DFT results

At the HSE06 level, vanadium substituting for indium in bixbyite indium sesquioxide (space group Ia-3) (charge +1, spin 1/2, on the In site with 6 O at a mean 2.19 Å, about C2 symmetry, nucleus: O with 1 V at 1.88 Å and 3 In at 2.26 to 2.38 Å, 1.88 Å from the atom with the most spin, mean of 2 alike) shows a p contribution to the site's PAW-sphere spin magnetisation of -0.029 electrons. At the HSE06 level, C on O's site next to W on Hf's site in HfZrO4 (space group Pc) (polar orthorhombic phase, Hf and Zr in alternate (001) planes, charge +1, spin 1/2, on the O site with 2 Hf and 1 Zr at a mean 2.11 Å, about C1 symmetry, nucleus: O with 2 Hf at 2.03 to 2.17 Å and 1 Zr at 2.15 Å, 2.7 Å from the atom with the most spin) (remark: this charge is never the stable one) shows a p contribution to the site's PAW-sphere spin magnetisation of 0.018 electrons. According to HSE06, vanadium substituting for titanium in tetragonal strontium titanium oxide (charge -1, spin 1, about C1 symmetry, nucleus: O with 1 Ti at 1.92 Å, 1 V at 1.97 Å and 3 Sr at 2.66 to 2.84 Å, 1.97 Å from the atom with the most spin) (remark: some of the distortion may be the host's own) has a p contribution to the site's PAW-sphere spin magnetisation of -0.010 electrons. According to HSE06, Al on Zr's site next to a vacancy of O in monoclinic ZrO2 (space group P21/c) (charge +2, spin 1/2, on the O site with 3 Zr at a mean 2.09 Å, about C1 symmetry, nucleus: O with 1 Al at 1.86 Å and 1 Zr at 2.15 Å, with the most spin) has a p contribution to the site's PAW-sphere spin magnetisation of 0.672 electrons. According to HSE06, nitrogen substituting for oxygen neighboring aluminum substituting for germanium in α-quartz germanium oxide (charge +1, spin 1/2, about C1 symmetry, nucleus: O with 2 Ge at 1.72 to 1.75 Å, 3.0 Å from the atom with the most spin) has a p contribution to the site's PAW-sphere spin magnetisation of 0.011 electrons. At the HSE06 level, potassium substituting for gallium in beta-gallia (charge -1, spin 1/2, on the Ga site with 6 O at a mean 2.00 Å, about C1 symmetry, nucleus: O with 3 Ga at 1.85 to 1.97 Å, 2.5 Å from the atom with the most spin) (remark: this charge is never the stable one) shows a p contribution to the site's PAW-sphere spin magnetisation of 0.107 electrons. According to HSE06, titanium substituting for magnesium neighboring fluorine substituting for oxygen in B1 magnesia (charge 0, spin 3/2, about Cs symmetry, nucleus: O with 6 Mg at 2.09 to 2.14 Å, 4.58 Å from the atom with the most spin, mean of 2 alike) has a p contribution to the site's PAW-sphere spin magnetisation of 0.001 electrons. According to HSE06, N on O's site next to Sn on Hf's site in monoclinic HfO2 (space group P21/c) (charge +2, spin 1/2, on the O site with 3 Hf at a mean 2.08 Å, about C1 symmetry, nucleus: N with 1 O at 1.39 Å and 2 Hf at 2.14 to 2.24 Å, part of the defect and with the most spin) has a p contribution to the site's PAW-sphere spin magnetisation of 0.524 electrons. At the HSE06 level, magnesium substituting for aluminum in theta-aluminium oxide (charge +1, spin 1, on the Al site with 6 O at a mean 1.93 Å, about Cs symmetry, nucleus: O with 3 Al at 1.77 to 1.87 Å, 2.62 Å from the atom with the most spin, mean of 2 alike) shows a p contribution to the site's PAW-sphere spin magnetisation of 0.053 electrons. According to HSE06, a nitrogen interstitial neighboring gallium substituting for aluminum in w-aluminum nitride (charge +2, spin 1/2, about C1 symmetry, nucleus: N with 4 Al at 1.83 to 1.90 Å, 3.7 Å from the atom with the most spin) has a p contribution to the site's PAW-sphere spin magnetisation of 0.019 electrons. At the HSE06 level, Mg on B's site next to O on N's site in h-BN (space group P63/mmc) (at the measured lattice, charge +1, spin 1/2, about Cs symmetry, nucleus: N with 2 B at 1.42 to 1.43 Å and 1 Mg at 1.95 Å, with the most spin, mean of 2 alike) shows a p contribution to the site's PAW-sphere spin magnetisation of 0.292 electrons. At the HSE06 level, scandium substituting for gallium neighboring lithium substituting for gallium in wurtzite gallium(III) nitride (space group P63mc) (charge 0, spin 1, about Cs symmetry, nucleus: N with 2 Ga at 1.89 Å, 1 Li at 1.94 Å and 1 Sc at 2.02 Å, 3.29 Å from the atom with the most spin) shows a p contribution to the site's PAW-sphere spin magnetisation of 0.072 electrons. At the HSE06 level, Cr on La's site in hexagonal La2O3 (space group P-3m1) (charge -1, spin 2, about C1 symmetry, nucleus: O with 1 Cr at 2.00 Å and 3 La at 2.34 to 2.49 Å, 2.0 Å from the atom with the most spin, mean of 2 alike) shows a p contribution to the site's PAW-sphere spin magnetisation of 0.005 electrons. According to HSE06, titanium substituting for hafnium neighboring aluminum substituting for silicon in hafnium orthosilicate (space group I41/amd) (charge +1, spin 1, about C1 symmetry, nucleus: O with 1 Al at 1.80 Å and 2 Hf at 2.20 to 2.36 Å, with the most spin) has a p contribution to the site's PAW-sphere spin magnetisation of 0.669 electrons. According to HSE06, calcium substituting for yttrium in C-type yttrium(III) oxide (charge 0, spin 1/2, on the Y site with 6 O at a mean 2.28 Å, about C1 symmetry, nucleus: O with 4 Y at 2.22 to 2.37 Å, 2.99 Å from the atom with the most spin) (remark: a lower, rearranged state exists) has a p contribution to the site's PAW-sphere spin magnetisation of 0.034 electrons.